Simulation summary

Calculations on BiSbSTe2 (R3m, #160) with LDA (VWN) yield a m_e* of 0.23 m_0.
Calculations on Mg4GeSnO8 (P2/m) with DFT (PBEsol) yield a m_e* of 0.31 m_0.